rev-vdW-DF2 predicts that CH₃OH on the (321) surface of molybdenum precovered with 1.2 C₆H₆ species per nm² (in-plane cell area 1.67 nm²) has a shortest adsorbate-to-substrate O–Mo bond distance of 2.27 angstrom, an adsorbate C–H bond length of 1.10 angstrom, an adsorbate C–O bond length of 1.45 angstrom and an adsorbate O–H bond length of 1.00 angstrom.